K2YO6I (space group Fm-3m)
functional: LDA
ΔHf: -1.84 eV/atom

calcium hafnium nitride (CaHfN2) (space group R-3m)
functional: PBEsol
ΔHf: -1.77 eV/atom